crystal	symmetry	functional	result
CeNi4Cd	F-43m	DFT-r2SCAN	electric field gradient Vzz at Ce 0.00 ×10²¹ V/m²; electric field gradient Vzz at Ni -3.72 ×10²¹ V/m²; η of the EFG at Ni 0.00; Ni quadrupolar coupling constant CQ (absolute value) 14.6 MHz; highest Ni NQR frequency 7.29 MHz; electric field gradient Vzz at Cd 0.00 ×10²¹ V/m²
Cu2LaAs2O4Te2	C2/m	DFT-r2SCAN	electric field gradient Vzz at La -5.90 ×10²¹ V/m²; η of the EFG at La 0.13; La quadrupolar coupling constant CQ (absolute value) 29.4 MHz; highest La NQR frequency 6.29 MHz; electric field gradient Vzz at Cu 1.29 ×10²¹ V/m²; η of the EFG at Cu 0.92
AgPd4Ca2As3	P-4m2	DFT-r2SCAN	electric field gradient Vzz at Ca 0.70 ×10²¹ V/m²; η of the EFG at Ca 0.43; Ca quadrupolar coupling constant CQ (absolute value) 0.686 MHz; highest Ca NQR frequency 0.144 MHz; electric field gradient Vzz at Ag 3.81 ×10²¹ V/m²; η of the EFG at Ag 0.00
Sc2NiPt	Amm2	DFT-r2SCAN	electric field gradient Vzz at Ni -3.36 ×10²¹ V/m²; η of the EFG at Ni 0.06; Ni quadrupolar coupling constant CQ (absolute value) 13.1 MHz; highest Ni NQR frequency 6.58 MHz
LiBa4CuO10C2	I-42m	DFT-r2SCAN	electric field gradient Vzz at C 3.00 ×10²¹ V/m²; η of the EFG at C 0.14
Ga2RbCsAs2O7	Imm2	DFT-r2SCAN	electric field gradient Vzz at Cs 10.5 ×10²¹ V/m²; η of the EFG at Cs 0.16; Cs quadrupolar coupling constant CQ (absolute value) 0.869 MHz; highest Cs NQR frequency 0.186 MHz; electric field gradient Vzz at Rb 6.77 ×10²¹ V/m²; η of the EFG at Rb 0.33
ordered SnSe0.5S0.5	Pmn2_1	r2SCAN+rVV10	electric field gradient Vzz at Se -6.38 ×10²¹ V/m²; η of the EFG at Se 0.25; electric field gradient Vzz at S -4.63 ×10²¹ V/m²; η of the EFG at S 0.14; S quadrupolar coupling constant CQ (absolute value) 7.77 MHz; highest S NQR frequency 3.90 MHz
Zn2Ge2As3P	C2	DFT-r2SCAN	electric field gradient Vzz at Zn -1.47 ×10²¹ V/m²; η of the EFG at Zn 0.70; Zn quadrupolar coupling constant CQ (absolute value) 4.34 MHz; highest Zn NQR frequency 1.21 MHz; electric field gradient Vzz at Ge 0.42 ×10²¹ V/m²; η of the EFG at Ge 0.72
Ga3PSe3	Pmn2_1	DFT-r2SCAN	electric field gradient Vzz at P 0.29 ×10²¹ V/m²; η of the EFG at P 0.90
CdSrP4O12	P2_1/c	DFT-r2SCAN	electric field gradient Vzz at Sr 6.32 ×10²¹ V/m²; η of the EFG at Sr 0.41; Sr quadrupolar coupling constant CQ (absolute value) 46.6 MHz; highest Sr NQR frequency 7.66 MHz; electric field gradient Vzz at Cd -5.81 ×10²¹ V/m²; η of the EFG at Cd 0.49
GaAgSrF6	P-31c	DFT-r2SCAN	electric field gradient Vzz at Ag 6.00 ×10²¹ V/m²; η of the EFG at Ag 0.00; electric field gradient Vzz at Sr 7.93 ×10²¹ V/m²; η of the EFG at Sr 0.00; Sr quadrupolar coupling constant CQ (absolute value) 58.5 MHz; highest Sr NQR frequency 9.75 MHz
AlGa2PdSc3Ge2	Amm2	DFT-r2SCAN	electric field gradient Vzz at Ge -8.51 ×10²¹ V/m²; η of the EFG at Ge 0.35; Ge quadrupolar coupling constant CQ (absolute value) 40.3 MHz; highest Ge NQR frequency 6.65 MHz